Fe₀.₅Ru₀.₅Si in Pm3̄m, randomly substituted solid solution by DFT-r2SCAN -> alloy formation energy relative to the end members 50.7 meV/atom, interaction parameter Ω 0.406 eV per shared site, mass density 7.79 g/cm^3, (V − V_Vegard)/V_Vegard 1.3 %
monoclinic ZrO2 in P21/c, Ga on Zr's site next to interstitial F by PBE0 (remark: F_i can rearrange into a lower defect) -> E_bind for Ga(Zr)[−] + Fᵢ[−] -> (Ga(Zr)–Fᵢ)[2−] (energy cost of separating the pair) 0.19 eV
Ba₂Si₅N₈(010) in Pmn2₁, terminated by Si over 2 N, from the bulk band edges by DFT-HSE06 -> IP 4.40 eV
Ti₅Mn₄Fe(001) in P4/mmm, terminated by Ti over Mn, Ti and Fe by DFT-r2SCAN -> WF 3.56 eV